transition-state theory on r2SCAN+rVV10 predicts that HfCl4 adsorbed on a full inhibitor layer of tris(dimethylamino)(methyl)silane (bound by SiMe(NMe2)3 + H* → SiC5H15N2* + C2H7N; 1.4 per nm²), less one molecule per cell, on amorphous SiO2 film surface with an areal OH density of 4.1/nm² (1.45 nm² cell) (remark: not checked against measurements; one patch of a glass that a learned potential made; the slab has a lower form; with estimated vibrations) has a Arrhenius activation energy of molecular desorption (250 °C) of 1.48 eV, a log10 of the prefactor of molecular desorption in s⁻¹ (250 °C) of 18.0, a log10 of the rate constant of molecular desorption in s⁻¹ (150 °C) of 0.4, a log10 of the rate constant of molecular desorption in s⁻¹ (250 °C) of 3.8 and a log10 of the rate constant of molecular desorption in s⁻¹ (350 °C) of 6.0.
transition-state theory on optB88-vdW//r2SCAN+rVV10 gives HfCl4 adsorbed on a full inhibitor layer of (dimethylamino)trimethylsilane (bound by SiMe3(NMe2) + H* → SiC3H9* + C2H7N; 2.7 per nm²), less one molecule per cell, on amorphous Al2O3 with 7.2 OH per nm² (1.11 nm² cell) (remark: not checked against measurements; one patch of a glass that a learned potential made; the slab has a lower form; with estimated vibrations) a Arrhenius activation energy of molecular desorption (250 °C) of 1.89 eV, a log10 of the rate constant of molecular desorption in s⁻¹ (150 °C) of -4.1, a log10 of the rate constant of molecular desorption in s⁻¹ (250 °C) of 0.2 and a log10 of the rate constant of molecular desorption in s⁻¹ (350 °C) of 3.1.
transition-state theory on HSE06-D3(BJ)//r2SCAN+rVV10 gives HfCl4 adsorbed on a full inhibitor layer of butylamine (bound by BuNH2 → C4H11N*; 1.7 per nm²), less one molecule per cell, on a-Si3N4 with 4.3 NH2/nm² and 4.3 NH/nm² (1.16 nm² cell) (remark: not checked against measurements; one patch of a glass that a learned potential made; the slab has a lower form; with estimated vibrations) a Arrhenius activation energy of molecular desorption (250 °C) of 2.94 eV, a log10 of the rate constant of molecular desorption in s⁻¹ (150 °C) of -16.3, a log10 of the rate constant of molecular desorption in s⁻¹ (250 °C) of -9.6 and a log10 of the rate constant of molecular desorption in s⁻¹ (350 °C) of -5.0.
transition-state theory on r2SCAN+rVV10 predicts that octylphosphonic acid adsorbed on bare (0001) face of ruthenium (1.57 nm² cell) (remark: crowded by its periodic images) has a Arrhenius activation energy of molecular desorption (250 °C) of 2.36 eV, a log10 of the prefactor of molecular desorption in s⁻¹ (250 °C) of 20.3, a log10 of the rate constant of molecular desorption in s⁻¹ (150 °C) of -7.8, a log10 of the rate constant of molecular desorption in s⁻¹ (250 °C) of -2.4, a log10 of the rate constant of molecular desorption in s⁻¹ (350 °C) of 1.2 and a log10 of the rate constant of molecular desorption in s⁻¹ (450 °C) of 3.8.
transition-state theory on optB88-vdW//r2SCAN+rVV10 gives tetrakis(dimethylamido)hafnium adsorbed on a full inhibitor layer of butylphosphonic acid (bound by BuPO3H2 + OH* → PC4H10O3* + H2O; 3.3 per nm²), less one molecule per cell, on amorphous HfO2 with 6.7 OH per nm² (1.19 nm² cell) (remark: not checked against measurements; one patch of a glass that a learned potential made; with estimated vibrations) a Arrhenius activation energy of molecular desorption (250 °C) of 1.27 eV, a log10 of the rate constant of molecular desorption in s⁻¹ (150 °C) of 3.9, a log10 of the rate constant of molecular desorption in s⁻¹ (250 °C) of 6.9 and a log10 of the rate constant of molecular desorption in s⁻¹ (350 °C) of 8.8.
transition-state theory on optB88-vdW//r2SCAN+rVV10 gives HfCl4 adsorbed on a full inhibitor layer of 1,3-dimethylimidazol-2-ylidene (bound by IMe → C5H7N2* + ½ H2; 3.4 per nm²) on bare (110) face of tungsten (1.48 nm² cell) (remark: not checked against measurements; with estimated vibrations) a Arrhenius activation energy of molecular desorption (250 °C) of 0.61 eV, a log10 of the rate constant of molecular desorption in s⁻¹ (150 °C) of 10.5, a log10 of the rate constant of molecular desorption in s⁻¹ (250 °C) of 11.9 and a log10 of the rate constant of molecular desorption in s⁻¹ (350 °C) of 12.9.
transition-state theory on r2SCAN+rVV10 predicts that RuO4 adsorbed on a full inhibitor layer of HCOOH (bound by HCOOH → CHO2* + ½ H2; 6.7 per nm²) on bare Cu(111) (1.48 nm² cell) (remark: not checked against measurements; the inhibitors move aside, over an unknown barrier; with estimated vibrations) has a Arrhenius activation energy of molecular desorption (250 °C) of 1.58 eV, a log10 of the prefactor of molecular desorption in s⁻¹ (250 °C) of 17.0, a log10 of the rate constant of molecular desorption in s⁻¹ (150 °C) of -1.8, a log10 of the rate constant of molecular desorption in s⁻¹ (250 °C) of 1.8 and a log10 of the rate constant of molecular desorption in s⁻¹ (350 °C) of 4.2.